Relaxed structures from a DFT study of these cases:
- an N vacancy with added F near the interface of Al2O3 on Al0.25Ga0.75N(0001)
- an N vacancy near the interface of Al2O3 on Al0.25Ga0.75N(0001)

They can include metastable forms and reference structures, such as a clean host or a free molecule. Learned potentials proposed many of the starting structures, and made any amorphous part.

A periodic cell (Al71FGa56H4N74O79, charge +1, net moment 1 μB), relaxed in HSE06:
285
Lattice="11.4785 0 0 -0.4415 11.47 0 -0.3357 -0.4538 23.5157" pbc="T T T"
N 3.485 0.887 0.022
N 5.571 3.179 0.05
N 2.524 3.999 0.124
N 10.941 4.798 0.117
N 7.833 5.497 0.073
N 0.796 10.092 0.069
N 0.352 1.685 0.207
N 8.717 2.401 0.157
N 4.705 6.291 0.208
N 6.914 8.594 0.19
N 6.529 0.165 0.325
N 1.728 7.082 0.282
N 10.032 7.847 0.332
N 3.94 9.331 0.257
N 9.108 10.923 0.332
Al 5.168 1.46 0.728
Ga 2.178 2.18 0.724
Ga 10.469 3.009 0.747
Ga 7.342 3.72 0.684
Ga 4.314 4.465 0.764
Ga 1.213 5.256 0.8
Ga 9.563 6.002 0.806
Ga 6.532 6.766 0.779
Al 3.48 7.573 0.844
Ga 0.348 8.352 0.848
Ga 2.56 10.625 0.759
Ga 10.949 11.341 0.804
Al 8.278 0.721 0.88
Ga 8.658 9.096 0.899
Al 5.659 9.836 0.858
N 5.166 1.392 2.682
N 2.149 2.168 2.708
N 10.509 2.97 2.705
N 7.394 3.727 2.689
N 4.31 4.49 2.727
N 6.517 6.799 2.738
N 3.393 7.557 2.733
N 5.656 9.889 2.747
N 2.547 10.667 2.728
N 10.942 11.371 2.75
N 8.239 0.683 2.761
N 1.232 5.302 2.757
N 9.605 6.013 2.764
N 0.387 8.305 2.792
N 8.719 9.091 2.818
Al 6.503 0.179 3.327
Al 3.438 0.929 3.332
Ga 0.355 1.698 3.341
Ga 8.73 2.477 3.347
Ga 5.636 3.198 3.306
Ga 2.543 3.98 3.331
Ga 4.749 6.282 3.344
Ga 3.867 9.36 3.332
Ga 10.943 4.747 3.372
Ga 7.827 5.503 3.35
Al 1.675 7.043 3.366
Ga 10.062 7.805 3.373
Ga 6.949 8.577 3.399
Ga 0.798 10.113 3.383
Ga 9.159 10.889 3.386
N 6.531 0.17 5.234
N 3.406 0.892 5.276
N 0.307 1.721 5.309
N 8.781 2.474 5.314
N 5.648 3.219 5.273
N 2.543 3.98 5.293
N 10.924 4.704 5.337
N 7.811 5.543 5.31
N 4.796 6.307 5.307
N 1.663 7.033 5.269
N 10.033 7.835 5.329
N 3.847 9.373 5.289
N 0.818 10.121 5.334
N 9.176 10.838 5.346
N 6.989 8.56 5.356
Ga 8.294 0.678 5.917
Ga 5.206 1.433 5.853
Ga 2.079 2.208 5.903
Al 10.501 2.959 5.941
Ga 7.42 3.736 5.908
Ga 4.319 4.504 5.88
Ga 1.216 5.255 5.939
Ga 9.604 6.025 5.91
Al 6.531 6.803 5.901
Ga 3.43 7.568 5.9
Ga 0.342 8.321 5.922
Al 8.736 9.084 5.922
Ga 5.636 9.862 5.903
Al 2.548 10.597 5.878
Ga 11.39 -0.081 5.953
N 5.191 1.445 7.834
N 4.272 4.485 7.829
N 6.537 6.806 7.793
N 8.76 9.101 7.822
N 2.572 10.573 7.798
N -0.044 -0.046 7.919
N 8.292 0.704 7.886
N 2.069 2.223 7.929
N 10.507 2.904 7.857
N 7.441 3.7 7.869
N 1.25 5.222 7.918
N 9.62 6.013 7.856
N 3.438 7.606 7.857
N 0.351 8.314 7.876
N 5.591 9.876 7.861
Ga 3.414 0.907 8.205
Ga 5.634 3.243 8.423
Ga 4.767 6.288 8.405
Ga 6.973 8.614 8.43
Ga 6.52 0.181 8.495
Al 8.755 2.451 8.455
Al 2.574 3.982 8.486
Ga 10.906 4.721 8.497
Ga 7.847 5.527 8.457
Ga 1.68 7.05 8.492
Ga 10.06 7.792 8.494
Al 3.875 9.347 8.455
Ga 0.803 10.087 8.518
Ga 9.207 10.884 8.492
Al 0.328 1.692 8.558
F 3.682 0.451 10.297
N 8.769 2.477 10.342
N 4.792 6.253 10.327
N 5.602 3.272 10.369
N 2.635 4.04 10.39
N 7.816 5.548 10.411
N 10.065 7.765 10.445
N 6.956 8.701 10.366
N 3.886 9.337 10.355
N 9.246 10.883 10.442
N 6.487 0.195 10.473
N 0.281 1.706 10.506
N 10.863 4.712 10.468
N 1.69 7.05 10.466
N 0.866 10.05 10.488
Ga 7.422 3.743 10.914
Ga 1.206 5.241 10.889
Al 4.372 4.559 10.996
Ga 6.513 6.872 10.958
Ga 3.509 7.537 10.962
Ga 8.761 9.112 10.999
Al 5.61 9.883 10.996
Ga 8.336 0.683 11.057
Ga 5.344 1.566 11.13
Al 10.439 2.958 11.056
Ga 0.329 8.254 11.142
Al 2.568 10.406 11.136
Ga -0.033 -0.161 11.193
Ga 2.021 2.34 11.18
Ga 9.539 6.022 11.176
H 8.328 0.707 12.597
O 7.304 3.343 12.737
O 1.124 5.044 12.712
O 6.603 7.368 12.718
O 5.323 9.921 12.728
O 4.729 2.007 12.843
O 4.723 4.753 12.761
O 3.876 7.479 12.768
O 9.078 8.968 12.82
O 10.372 3.019 12.875
O 2.615 10.791 12.858
O 8.998 6.121 13.006
O 0.238 7.899 13.045
O -0.225 10.742 12.99
O 1.818 2.533 13.092
Al 8.161 7.661 13.56
Al 5.68 3.394 13.658
Al 0.445 3.659 13.724
Al 5.323 8.304 13.699
Al 8.733 2.859 13.763
Al 3.989 6.05 13.803
Al 0.833 6.406 13.799
Al 4.158 10.755 13.848
Al 3.292 2.176 13.998
Al 10.577 9.204 13.954
Al 1.125 11.164 14.21
O 8.694 1.282 14.62
O -0.367 5.35 14.593
O 2.409 6.174 14.653
O 5.556 0.414 14.821
Al 9.325 5.715 14.803
O 6.971 8.574 14.752
O 3.113 0.655 14.947
O 4.164 3.508 14.855
O 5.109 6.791 14.906
O 4.24 9.316 14.865
O 9.601 7.607 14.986
O 0.443 0.8 15.101
O 6.711 2.917 15.082
O 9.018 3.968 15.055
O 0.746 9.646 15.121
O 9.48 10.206 15.114
Al 10.166 0.458 15.28
Al 7.059 1.087 15.448
O 0.805 3.374 15.444
O 7.517 5.86 15.531
Al 8.013 9.55 15.844
Al 6.514 7.25 16.01
Al 7.501 4.15 16.196
Al 4.534 0.753 16.365
Al -0.133 4.753 16.36
Al 2.352 6.353 16.427
O 7.282 11.021 16.414
Al 0.532 1.947 16.586
Al 4.347 3.854 16.604
Al 4.027 9.033 16.559
O 2.514 8.105 16.727
O 10.294 1.306 16.794
O 9.74 5.696 16.818
Al 0.983 9.107 16.777
O 0.726 6.173 16.851
Al 9.645 7.477 16.919
O 6.161 1.342 17.041
O 7.986 8.177 16.975
O 3.806 2.252 17.128
O 5.925 4.416 17.233
O 5.307 7.949 17.221
O 3.255 5.107 17.287
O 10.797 8.789 17.303
O 3.953 10.664 17.297
O -0.222 3.427 17.588
O 8.485 3.716 17.678
Al 7.166 0.29 17.942
O 1.503 1.339 18.015
Al 9.601 2.399 17.979
O 1.557 9.808 18.361
Al 9.07 5.255 18.575
O 8.481 1.114 18.666
Al 3.244 2.232 18.812
O 9.72 7.112 18.861
Al 5.058 7.588 18.946
Al 10.276 9.224 18.979
Al 1.516 -0.083 19.109
Al 5.877 4.55 19.06
O 5.896 10.707 19.09
O 2.095 3.595 19.225
O 8.676 10.024 19.221
Al 4.078 10.571 19.221
O -0.64 10.934 19.189
Al 2.916 5.222 19.255
O 4.636 5.924 19.299
O 3.732 8.735 19.26
Al 0.266 3.368 19.36
O 1.672 6.565 19.354
O 3.389 0.524 19.472
O 10.545 2.067 19.503
O 4.77 3.197 19.524
O 10.627 4.849 19.522
Al 1.935 8.369 19.528
Al 9.838 0.397 19.578
O 7.514 5.126 19.581
Al -0.194 6.581 19.705
Al 7.101 9.607 19.732
O 6.481 8.018 19.811
O 0.108 8.434 19.956
O 1.577 -0.347 21.024
O 6.699 2.005 21.226
O 0.536 3.534 21.231
O 3.033 5.042 21.179
O 3.973 10.529 21.193
O 9.275 0.527 21.3
O 2.037 8.586 21.347
O 3.396 2.202 21.433
Al 5.21 2.855 21.414
O 5.776 4.678 21.422
O 8.918 3.769 21.483
Al 7.574 5.045 21.518
O 10.805 6.297 21.468
O 7.224 9.673 21.502
Al 3.174 0.374 21.552
O 8.004 6.843 21.611
O 4.81 7.558 21.602
O 10.013 9.198 21.629
Al 0.465 9.518 21.632
Al 10.576 4.472 21.712
Al 8.316 2.04 21.775
Al 2.231 3.556 21.754
Al 6.611 7.991 21.757
Al 4.456 5.813 21.856
Al 3.658 8.921 21.904
Al 9.613 7.463 22.021
Al 8.735 10.394 22.028
H 0.012 1.21 22.703
H 6.222 -0.306 22.816
H 1.362 6.652 22.779

A periodic cell (Al71FGa56H4N74O79, charge +1, net moment 1 μB), relaxed in HSE06:
285
Lattice="11.4785 0 0 -0.4415 11.47 0 -0.3357 -0.4538 23.5157" pbc="T T T"
N 3.492 0.89 0.018
N 5.577 3.184 0.046
N 2.53 4.004 0.121
N 10.95 4.799 0.118
N 7.841 5.501 0.071
N 0.803 10.094 0.067
N 0.359 1.687 0.205
N 8.726 2.404 0.154
N 4.71 6.297 0.208
N 6.92 8.597 0.187
N 6.537 0.168 0.321
N 1.734 7.087 0.286
N 10.04 7.849 0.331
N 3.946 9.333 0.255
N 9.117 10.925 0.331
Al 5.175 1.464 0.724
Ga 2.185 2.184 0.722
Ga 10.478 3.011 0.749
Ga 7.351 3.724 0.681
Ga 4.319 4.471 0.763
Ga 1.221 5.26 0.802
Ga 9.571 6.005 0.806
Ga 6.538 6.769 0.778
Al 3.486 7.579 0.849
Ga 2.567 10.629 0.757
Ga 10.958 11.344 0.806
Al 8.287 0.724 0.877
Ga 0.355 8.357 0.854
Ga 8.666 9.098 0.898
Al 5.665 9.84 0.857
N 5.175 1.402 2.675
N 2.156 2.177 2.703
N 10.52 2.977 2.706
N 7.405 3.736 2.683
N 4.314 4.502 2.725
N 6.523 6.807 2.737
N 3.399 7.57 2.738
N 5.66 9.895 2.744
N 2.554 10.676 2.723
N 8.249 0.69 2.756
N 1.241 5.311 2.759
N 9.615 6.021 2.764
N 0.395 8.316 2.798
N 8.725 9.097 2.817
N 10.953 11.377 2.752
Al 6.512 0.185 3.319
Al 3.446 0.939 3.326
Ga 0.367 1.704 3.346
Ga 8.739 2.483 3.341
Ga 5.644 3.211 3.296
Ga 2.551 3.986 3.335
Ga 7.835 5.513 3.347
Ga 4.754 6.294 3.346
Ga 3.87 9.374 3.341
Ga 10.952 4.754 3.373
Al 1.683 7.052 3.373
Ga 10.07 7.814 3.376
Ga 6.954 8.586 3.399
Ga 0.812 10.123 3.394
Ga 9.168 10.896 3.385
N 6.543 0.177 5.221
N 3.419 0.909 5.257
N 0.322 1.728 5.314
N 8.793 2.484 5.307
N 5.658 3.243 5.256
N 2.55 3.987 5.296
N 10.935 4.715 5.339
N 7.82 5.56 5.305
N 4.798 6.328 5.311
N 1.671 7.044 5.278
N 10.042 7.849 5.332
N 3.845 9.399 5.301
N 0.836 10.138 5.348
N 9.186 10.846 5.344
N 6.993 8.573 5.356
Ga 5.216 1.45 5.827
Ga 8.302 0.688 5.907
Ga 2.102 2.205 5.919
Al 10.513 2.967 5.936
Ga 7.431 3.75 5.894
Ga 4.326 4.52 5.873
Ga 1.228 5.263 5.942
Ga 9.613 6.037 5.907
Al 6.537 6.817 5.9
Ga 3.435 7.595 5.91
Ga 0.352 8.337 5.928
Al 8.74 9.095 5.922
Ga 5.638 9.876 5.903
Al 2.56 10.641 5.912
Ga -0.081 -0.074 5.958
N 5.248 1.483 7.774
N 4.274 4.509 7.824
N 6.539 6.82 7.793
N 8.757 9.109 7.825
N 2.581 10.641 7.842
N -0.044 -0.044 7.928
N 8.307 0.713 7.874
N 2.081 2.229 7.932
N 10.517 2.911 7.853
N 7.464 3.723 7.85
N 1.263 5.231 7.931
N 9.631 6.024 7.853
N 3.438 7.644 7.873
N 0.357 8.33 7.884
N 5.585 9.889 7.862
Ga 3.497 0.975 8.361
Al 8.76 2.461 8.438
Ga 5.658 3.273 8.396
Ga 4.764 6.314 8.399
Ga 6.965 8.63 8.43
Ga 6.53 0.198 8.47
Al 0.339 1.694 8.537
Al 2.584 3.977 8.47
Ga 10.912 4.727 8.491
Ga 7.855 5.542 8.451
Ga 1.684 7.065 8.492
Ga 10.061 7.803 8.491
Al 3.86 9.398 8.475
Ga 0.813 10.104 8.538
Ga 9.206 10.891 8.493
N 8.763 2.479 10.325
N 5.63 3.329 10.336
N 4.768 6.284 10.325
N 6.47 0.207 10.442
N 2.649 3.977 10.4
N 7.814 5.557 10.403
N 10.035 7.753 10.441
N 6.923 8.713 10.368
N 3.826 9.433 10.387
N 9.212 10.885 10.447
N 0.267 1.691 10.501
N 10.87 4.704 10.468
N 1.692 7.04 10.473
N 0.8 9.998 10.511
F 2.888 0.697 10.942
Ga 7.424 3.749 10.906
Ga 1.213 5.236 10.883
Ga 5.223 1.579 10.953
Al 10.416 2.952 11.044
Al 4.392 4.574 10.986
Ga 6.505 6.879 10.95
Ga 3.501 7.58 10.969
Ga 8.733 9.109 11.002
Al 5.585 9.919 10.997
Ga 8.298 0.698 11.051
Ga 0.292 8.217 11.143
Ga -0.079 -0.198 11.207
Ga 1.887 2.409 11.177
Ga 9.529 6.015 11.173
Al 2.45 10.376 11.255
H 8.306 0.726 12.589
O 7.309 3.345 12.723
O 4.728 4.755 12.748
O 1.145 5.001 12.706
O 6.613 7.349 12.715
O 5.334 9.911 12.734
O 4.678 2.021 12.758
O 3.89 7.488 12.768
O 9.08 8.949 12.819
O 10.37 2.994 12.865
O 1.825 2.465 13.039
O 9.007 6.1 13.007
O 0.234 7.862 13.043
O 2.573 10.632 12.994
O -0.234 10.724 13.003
Al 5.674 3.361 13.613
Al 8.17 7.638 13.559
Al 0.431 3.635 13.718
Al 5.349 8.289 13.702
Al 8.716 2.839 13.759
Al 4.005 6.048 13.79
Al 0.842 6.374 13.794
Al 4.171 10.708 13.866
Al 3.305 2.15 13.979
Al 10.573 9.172 13.97
Al 1.129 11.115 14.237
O 8.693 1.26 14.615
O -0.36 5.311 14.575
O 2.423 6.16 14.635
O 6.985 8.549 14.749
O 5.536 0.425 14.797
O 4.169 3.48 14.835
Al 9.333 5.693 14.804
O 5.122 6.768 14.905
O 4.296 9.292 14.895
O 3.099 0.665 14.966
O 9.023 3.945 15.049
O 9.618 7.588 14.983
O 0.447 0.771 15.103
O 6.715 2.899 15.051
O 0.723 9.604 15.135
O 9.475 10.187 15.12
Al 10.168 0.439 15.275
Al 7.052 1.07 15.431
O 0.83 3.344 15.422
O 7.531 5.844 15.531
Al 8.009 9.535 15.847
Al 6.521 7.23 16.012
Al 7.5 4.13 16.18
Al -0.115 4.739 16.349
Al 4.521 0.754 16.358
Al 2.372 6.348 16.409
O 7.262 11.001 16.403
Al 0.543 1.925 16.579
Al 4.348 3.843 16.585
Al 4.044 9.023 16.581
O 2.528 8.095 16.725
O 10.298 1.298 16.783
O 9.758 5.68 16.806
O 0.739 6.172 16.809
Al 0.984 9.074 16.786
Al 9.651 7.46 16.919
O 6.159 1.336 17.023
O 7.993 8.158 16.973
O 3.808 2.251 17.132
O 5.927 4.398 17.217
O 5.32 7.93 17.227
O 3.261 5.097 17.273
O 10.797 8.771 17.313
O 3.956 10.663 17.297
O -0.204 3.416 17.572
O 8.488 3.707 17.667
Al 7.161 0.284 17.93
O 1.506 1.326 18.012
Al 9.603 2.389 17.965
O 1.559 9.793 18.361
O 8.483 1.102 18.649
Al 9.076 5.242 18.567
Al 3.258 2.23 18.818
O 9.719 7.09 18.855
Al 5.883 4.539 19.045
Al 5.067 7.578 18.952
Al 10.279 9.22 18.983
Al 1.521 -0.092 19.107
O 5.898 10.705 19.087
O 2.102 3.59 19.221
Al 2.921 5.216 19.248
O 8.679 10.017 19.215
Al 4.081 10.567 19.222
O -0.636 10.927 19.189
O 4.642 5.913 19.289
O 1.672 6.557 19.34
O 3.737 8.728 19.252
Al 0.272 3.358 19.352
O 3.394 0.52 19.471
O 10.544 2.063 19.489
O 4.781 3.19 19.524
O 10.637 4.838 19.509
Al 1.938 8.36 19.528
Al 9.839 0.392 19.57
O 7.518 5.116 19.573
Al -0.195 6.57 19.703
Al 7.104 9.608 19.733
O 6.489 8.018 19.814
O 0.109 8.421 19.956
O 1.583 -0.353 21.021
O 6.706 2.004 21.226
O 0.54 3.525 21.226
O 3.037 5.042 21.174
O 3.976 10.524 21.189
O 9.279 0.526 21.293
O 2.042 8.579 21.344
O 3.4 2.201 21.427
Al 5.218 2.856 21.417
O 5.781 4.679 21.425
Al 3.179 0.373 21.549
O 8.924 3.769 21.479
Al 7.579 5.045 21.514
O 10.806 6.287 21.463
O 7.23 9.675 21.501
O 8.01 6.842 21.607
O 4.814 7.555 21.595
O 10.018 9.196 21.625
Al 0.47 9.515 21.633
Al 10.583 4.465 21.715
Al 8.323 2.04 21.773
Al 2.235 3.556 21.751
Al 6.618 7.991 21.757
Al 4.46 5.811 21.857
Al 3.662 8.918 21.904
Al 9.619 7.459 22.02
Al 8.742 10.394 22.027
H 0.017 1.211 22.701
H 6.231 -0.305 22.813
H 1.369 6.659 22.783

A periodic cell (Al71FGa56H4N74O79), relaxed in HSE06:
285
Lattice="11.4785 0 0 -0.4415 11.47 0 -0.3357 -0.4538 23.5157" pbc="T T T"
N 3.495 0.89 0.012
N 5.578 3.186 0.041
N 2.531 4.005 0.116
N 10.953 4.8 0.115
N 7.844 5.503 0.067
N 0.805 10.095 0.063
N 0.362 1.687 0.2
N 8.729 2.405 0.15
N 4.711 6.299 0.206
N 6.923 8.599 0.183
N 6.54 0.17 0.315
N 1.737 7.09 0.285
N 10.043 7.851 0.328
N 3.95 9.335 0.251
N 9.121 10.926 0.326
Al 5.178 1.465 0.723
Ga 2.188 2.186 0.722
Ga 10.483 3.011 0.75
Ga 7.354 3.726 0.68
Ga 4.321 4.473 0.763
Ga 1.225 5.262 0.803
Ga 9.574 6.006 0.806
Ga 6.54 6.771 0.778
Ga 2.569 10.631 0.758
Ga 10.962 11.346 0.808
Al 8.29 0.725 0.876
Al 3.489 7.583 0.851
Ga 0.358 8.361 0.857
Ga 8.669 9.1 0.898
Al 5.667 9.842 0.857
N 5.18 1.406 2.665
N 2.162 2.181 2.695
N 10.528 2.98 2.703
N 7.41 3.74 2.676
N 4.317 4.507 2.72
N 6.526 6.812 2.732
N 3.403 7.577 2.738
N 5.663 9.899 2.741
N 2.558 10.681 2.717
N 8.254 0.693 2.751
N 1.247 5.315 2.757
N 9.621 6.026 2.76
N 0.4 8.323 2.799
N 8.73 9.101 2.814
N 10.96 11.381 2.751
Al 6.516 0.19 3.321
Al 3.451 0.944 3.33
Ga 8.745 2.487 3.341
Ga 5.648 3.214 3.298
Ga 2.555 3.985 3.343
Ga 7.839 5.518 3.347
Ga 4.757 6.299 3.349
Ga 0.378 1.708 3.356
Ga 10.958 4.758 3.375
Al 1.689 7.058 3.377
Ga 10.075 7.82 3.38
Ga 6.958 8.592 3.403
Ga 3.872 9.384 3.352
Ga 0.823 10.131 3.406
Ga 9.175 10.9 3.388
N 6.549 0.182 5.214
N 3.427 0.917 5.243
N 5.664 3.25 5.247
N 0.337 1.734 5.317
N 8.802 2.49 5.298
N 2.555 3.986 5.297
N 10.941 4.722 5.335
N 7.826 5.568 5.298
N 4.802 6.339 5.308
N 1.678 7.051 5.278
N 10.05 7.857 5.331
N 3.846 9.414 5.306
N 9.195 10.851 5.34
N 6.999 8.58 5.354
N 0.851 10.149 5.356
Ga 5.214 1.454 5.844
Ga 8.306 0.693 5.908
Al 10.524 2.971 5.935
Ga 7.436 3.754 5.89
Ga 4.33 4.526 5.874
Ga 1.237 5.266 5.946
Ga 9.619 6.043 5.909
Al 6.542 6.824 5.902
Ga 3.44 7.609 5.918
Ga 0.362 8.348 5.936
Al 8.746 9.103 5.926
Ga 5.641 9.886 5.91
Ga -0.071 -0.066 5.968
Ga 2.127 2.198 5.961
Al 2.574 10.672 5.952
N 5.265 1.493 7.753
N 10.524 2.92 7.845
N 7.477 3.734 7.837
N 4.278 4.522 7.817
N 9.637 6.033 7.85
N 6.545 6.826 7.791
N 8.761 9.117 7.825
N -0.036 -0.036 7.931
N 8.323 0.719 7.864
N 2.101 2.231 7.945
N 1.268 5.242 7.928
N 3.444 7.659 7.877
N 0.363 8.341 7.885
N 5.59 9.893 7.862
N 2.598 10.677 7.868
Al 8.768 2.467 8.432
Ga 5.667 3.276 8.384
Ga 4.767 6.321 8.4
Ga 6.967 8.638 8.433
Ga 6.538 0.212 8.467
Al 0.358 1.706 8.535
Al 2.588 3.977 8.47
Ga 10.918 4.732 8.487
Ga 7.86 5.545 8.452
Ga 1.69 7.075 8.495
Ga 10.066 7.812 8.492
Al 3.857 9.422 8.49
Ga 0.839 10.122 8.544
Ga 9.215 10.902 8.5
Ga 3.559 1.007 8.607
N 8.761 2.487 10.313
N 5.625 3.326 10.316
N 4.768 6.289 10.323
N 6.473 0.217 10.43
N 2.643 3.998 10.399
N 7.811 5.548 10.401
N 10.028 7.752 10.441
N 6.924 8.712 10.369
N 3.821 9.44 10.407
N 0.256 1.708 10.489
N 10.869 4.711 10.46
N 1.693 7.048 10.473
N 0.793 9.988 10.513
N 9.212 10.894 10.451
Ga 5.013 1.532 10.754
Ga 7.397 3.726 10.893
Ga 1.213 5.245 10.878
Ga 6.508 6.876 10.943
Ga 8.266 0.711 11.039
Al 10.411 2.957 11.034
Al 4.399 4.566 10.971
Ga 3.505 7.584 10.974
Ga 8.733 9.119 10.998
Al 5.591 9.939 10.988
Ga 0.285 8.217 11.134
Ga -0.071 -0.184 11.199
Ga 1.889 2.419 11.17
Ga 9.523 6.008 11.163
F 2.623 0.652 11.347
Al 2.43 10.354 11.311
H 8.343 0.76 12.578
O 4.639 2.023 12.717
O 7.312 3.351 12.718
O 4.73 4.75 12.735
O 1.117 5.035 12.7
O 6.625 7.327 12.713
O 5.363 9.885 12.732
O 3.899 7.47 12.775
O 9.082 8.952 12.819
O 10.364 3.008 12.859
O 1.799 2.535 13.045
O 9.018 6.099 13.007
O 0.226 7.876 13.045
O -0.224 10.728 13.006
O 2.585 10.471 13.071
Al 5.661 3.325 13.563
Al 8.179 7.633 13.55
Al 8.716 2.834 13.741
Al 0.428 3.651 13.711
Al 5.361 8.261 13.693
Al 4.005 6.024 13.789
Al 0.834 6.391 13.794
Al 3.292 2.162 13.937
Al 4.197 10.664 13.858
Al 10.577 9.183 13.958
Al 1.146 11.093 14.243
O 8.693 1.26 14.62
O -0.361 5.326 14.589
O 2.417 6.159 14.637
O 6.994 8.528 14.747
O 5.527 0.409 14.785
O 4.156 3.485 14.821
Al 9.328 5.686 14.799
O 3.082 0.684 14.943
O 5.126 6.74 14.908
O 4.343 9.267 14.909
O 6.697 2.886 15.036
O 9.016 3.938 15.042
O 9.611 7.581 14.991
O 0.451 0.756 15.11
O 0.712 9.594 15.149
O 9.474 10.183 15.119
Al 10.17 0.435 15.269
Al 7.042 1.066 15.413
O 0.802 3.346 15.426
O 7.536 5.835 15.545
Al 8.008 9.525 15.839
Al 6.519 7.217 16.008
Al 7.491 4.114 16.164
Al 4.506 0.751 16.331
Al -0.119 4.735 16.352
Al 2.37 6.339 16.408
O 7.252 10.989 16.392
Al 0.539 1.919 16.57
Al 4.344 3.835 16.564
Al 4.048 9.011 16.583
O 2.528 8.088 16.729
O 10.297 1.287 16.783
O 9.759 5.675 16.82
O 0.744 6.157 16.835
Al 0.981 9.065 16.792
Al 9.645 7.457 16.913
O 6.148 1.327 17.009
O 7.99 8.159 16.98
O 3.802 2.247 17.124
O 5.922 4.384 17.21
O 5.322 7.916 17.231
O 3.263 5.09 17.273
O 10.797 8.76 17.321
O 3.944 10.66 17.286
O -0.213 3.409 17.577
O 8.48 3.697 17.661
Al 7.153 0.277 17.912
O 1.5 1.325 18.015
Al 9.599 2.382 17.958
O 1.559 9.789 18.366
O 8.475 1.091 18.64
Al 9.073 5.233 18.561
Al 3.254 2.226 18.808
O 9.716 7.091 18.866
Al 5.882 4.53 19.031
Al 5.067 7.571 18.953
Al 10.273 9.205 18.988
Al 1.515 -0.096 19.106
O 5.892 10.7 19.076
O 2.099 3.585 19.22
Al 2.922 5.21 19.242
O 3.738 8.724 19.248
O 8.676 10.013 19.216
Al 4.075 10.565 19.208
O -0.64 10.918 19.191
Al 0.267 3.35 19.35
O 4.644 5.906 19.289
O 1.675 6.552 19.348
O 3.391 0.518 19.468
O 10.534 2.056 19.489
O 4.78 3.186 19.523
O 10.633 4.832 19.514
Al 1.94 8.355 19.529
Al 9.832 0.384 19.563
O 7.513 5.11 19.569
Al -0.194 6.565 19.701
Al 7.098 9.608 19.728
O 6.488 8.015 19.814
O 0.112 8.417 19.96
O 1.582 -0.354 21.019
O 6.707 2.004 21.223
O 0.539 3.518 21.223
O 3.039 5.038 21.171
O 3.976 10.522 21.182
O 9.274 0.523 21.288
O 2.045 8.579 21.343
O 3.401 2.199 21.425
Al 5.218 2.856 21.417
O 5.781 4.678 21.427
Al 3.18 0.372 21.546
O 8.924 3.768 21.477
Al 7.578 5.043 21.512
O 10.809 6.285 21.463
O 7.226 9.676 21.497
O 8.012 6.841 21.603
O 4.814 7.554 21.591
O 10.015 9.194 21.62
Al 0.471 9.513 21.631
Al 2.235 3.553 21.748
Al 10.584 4.463 21.712
Al 8.324 2.039 21.771
Al 6.619 7.991 21.756
Al 4.46 5.81 21.856
Al 3.665 8.919 21.903
Al 9.621 7.457 22.017
Al 8.74 10.392 22.024
H 0.02 1.211 22.697
H 6.235 -0.305 22.807
H 1.371 6.662 22.782
